First-principles data

With r²SCAN on HSE06 geometries, we obtain for a defect pair of barium replacing hafnium and zirconium replacing hafnium (Ba$_{Hf}$–Zr$_{Hf}$) in monoclinic HfO$_2$ (No. 14) (-1 charge state, S = 1/2, symmetry close to C1) (remark: this charge is never the stable one) a total spin population on the Ba atoms of 0.03 electrons, a total spin population on the Hf atoms of -0.02 electrons, a total spin population on the O atoms of 1.00 electrons and a total spin population on the Zr atoms of 0.00 electrons.